Calculated properties

Task: estimate the WC result for MnZnSeTe in R-3m, No. 166 (spin-polarized, FM).
Answer: magnetization M 0.9 μB per atom

Task: estimate the r2SCAN meta-GGA result for pyrophanite (TiMnO3) in R-3 (remark: not the ground state).
Answer: magnetization M 1.0 μB per atom